Simulation summary

Formula; Case; Functional; Remark; Change in zero-point energy on sublimation [kJ/mol]
reaction 2 WOCl₄(s) = W₂Cl₈O₂(g); chain structure, space group I4, 1 formula unit per primitive cell; rev-vdW-DF2; this method missed its lab check on differences between like compounds; -4.4
formation of InI₃(g) from 1/2 In₂I₆(s); molecular solid, space group: P21/c, formula units per primitive cell: 2, packing: hypothetical, from the Ga analog; rev-vdW-DF2; "this method missed its lab check on differences between like compounds; the real compound may be bridged, and far less volatile"; -1.3
reaction 2 PbBr₂(s) = Pb₂Br₄(g); chain structure, space group Pnma, 4 formula units per primitive cell; rev-vdW-DF2; this method missed its lab check on differences between like compounds; -1.2
solid-phase IrF₆; crystalline molecular solid, Pnma symmetry, primitive-cell Z = 4; rev-vdW-DF2; this method missed its lab check on differences between like compounds; -2.0
solid Ni(S2CNEt2)2; molecular crystal, SG P21/c, 2 f.u./primitive cell; rev-vdW-DF2; this method missed its lab check on differences between like compounds; -2.7
sublimation Zr2(NMe2)8(s) → Zr2(NMe2)8(g); molecular solid, space group: C2/c, formula units per primitive cell: 2, packing: hypothetical, from the Hf analog; rev-vdW-DF2; this method missed its lab check on differences between like compounds; -2.3
solid Al(thf)Br3; molecular crystal, space group P21, an ordered model of a disordered crystal; rev-vdW-DF2; this method missed its lab check on differences between like compounds; -0.7
the sublimation ZrCl4(s) → ZrCl4(g); chain structure, space group P2/c, 2 formula units per primitive cell; rev-vdW-DF2; this method missed its lab check on differences between like compounds; -2.9